First-principles data

Na3HoCl6 (space group P21/c) was studied in mTASK, where its net magnetization equals 0.40 μ_B/atom.
Within HSE06 hybrid DFT, Ba2Ag3GaSn4 (space group P-4m2) is found to have a N(E) within ~0.4 eV of EF of 0.333 states/eV per atom.
a RuNi₅(010) slab (space group Pmmn, orthorhombic) (15.0 Å thick film) was studied in r2SCAN+rVV10, where its electron work function equals 4.62 eV.
Within r2SCAN meta-GGA, a Ca₂RhF₈(001) slab (space group C2/m, monoclinic) (8.5 Å thick film) is found to have a net magnetization of 0.09 μ_B/atom.
CoNi₅Cu₄ (space group P4/mmm, tetragonal) was studied in MACE-MPA-0 (machine-learned potential), where its formation energy from the elements equals 0.02 eV atom⁻¹.
Within PET-MAD-S 1.6 (machine-learned potential), KLiCu2Br4 (space group I222) is found to have a G_Hill of 5.68 GPa, a Young's modulus E in the Hill approximation of 14.80 GPa, a VRH Poisson's ratio of 0.303, a vL (polycrystal) of 2.336 km/s, a S-wave velocity of the polycrystalline material of 1.242 km/s and a Debye temperature from elastic wave velocities of 136.4 K.
Within DFT (PBEsol), SrMg₂InGe (space group I4mm, tetragonal) is found to have a minimum optical phonon frequency ω_min at the Γ point (imaginary modes negative) of 85.67 1/cm.
Within WC, a Ge₅Si(100) slab (space group P2₁/m, monoclinic) (film thickness: 13.8 Å, termination: H) is found to have a conduction band minimum below the vacuum level of 3.73 eV.